Calculated properties

r2SCAN+rVV10 predicts that Sb on W's site in free-standing monolayer 2H-WS2 (remark: not checked against measurements) has a formation energy when neutral (from solid Sb and bcc W) of 5.90 eV. r2SCAN+rVV10 gives the Sn_W-V_Se defect pair in a free-standing 2H-WSe2 monolayer (remark: not checked against measurements) a formation energy when neutral (from α-Sn, bcc W and solid Se) of 5.84 eV. HSE06 predicts that C on S's site in free-standing monolayer 2H-MoS2 (remark: not checked against measurements) has a formation energy when neutral (from graphite and α-S) of 3.99 eV. r2SCAN+rVV10 predicts that Re_Mo with adjacent adsorbed H in monolayer 2H-MoSe2 without substrate (remark: the same atoms are lower as another defect; not checked against measurements) has a formation energy when neutral (from hcp Re, H2 gas and bcc Mo) of 2.91 eV.